Simulation summary

TiHf₃O₈ (0 0 1) (Immm), 10.1 Å slab
functional: DFT-PBEsol
E_surf: 1.11 J m⁻²

rhombohedral Al₄C₃ (112̄0), 5.0 Å slab
functional: PET-MAD-S 1.6+D3(BJ) (machine-learned potential)
E_surf: 2.31 J m⁻²

GaAlP2 (R3m), (11-20) surface, 5.8 Å film
functional: PW91
remark: doubtful: it includes the strain energy of another functional's geometry
E_surf: 0.89 J m⁻²

Cu₂SrO₃ (1 0 0) (Pmmn), 6.0 Å slab
functional: DFT-PBE
E_surf: 0.79 J m⁻²